Computed values

According to WC, a thin film exposing the (10-10) face of Ti (about 13 Å thick, with niobium in place of the outermost titanium) has a work function Φ of 3.68 eV. According to MS2, the MgHg2(101) surface in I4/mmm, No. 139 (10.5 Å slab) has a work function Φ of 4.23 eV. At the DFT-PBEsol level, a thin film exposing the (001) face of CaAg (about 14 Å thick, with gold in place of the outermost silver) shows a work function Φ of 3.09 eV. According to DFT-PBE, the (100) surface of orthorhombic TiNiSi in Pnma (12.2 Å film) has a work function Φ of 4.69 eV. In experiments on VO2 (P21/c), the work function is 4.81 eV. At the DFT (LDA) level, the rutile VO2(100) surface in P4_2/mnm, No. 136 (4.5 Å slab) shows a work function Φ of 5.55 eV. At the DFT-PBE level, the (001) surface of WMo2 in Fmmm (6.7 Å film) shows a work function Φ of 4.61 eV. According to DFT-PBE, the (110) surface of Cu4Zn in I4/m (4.1 Å film) has a work function Φ of 4.21 eV. At the DFT-PBEsol level, the (001) surface of RuNiGe2 in P21 (9.5 Å film) shows a work function Φ of 4.57 eV. At the DFT-PBEsol level, a thin film exposing the (001) face of W (about 14 Å thick, with tantalum in place of the outermost tungsten) shows a work function Φ of 4.17 eV. At the DFT-PBE level, the CoNi2Si6(100) surface in Immm, No. 71 (7.6 Å slab) shows a work function Φ of 4.89 eV. According to DFT (r2SCAN), the TaNb3N4(100) surface in Imm2, No. 44 (5.9 Å slab) has a work function Φ of 4.22 eV. At the PBE+D4 level, a 2D sheet of Bi3Se4 in R-3m, No. 166 (2 layers thick) shows a work function Φ of 4.54 eV. At the WC level, a 2D sheet of WTiSe4 shows a work function Φ of 5.50 eV. According to DFT-PBE, the Fe4Ni(001) surface in I4/mmm, No. 139 (21.3 Å slab) has a work function Φ of 3.87 eV. Experiment gives CoSi2 (Fm-3m) a work function of 4.4 eV. At the DFT-PBEsol level, the (111) surface of fluorite-type CoSi2 in Fm-3m (18.4 Å film) shows a work function Φ of 5.15 eV. According to SCAN, a 2D sheet of HfSnSe4 (remark: doubtful) has a work function Φ of 6.10 eV.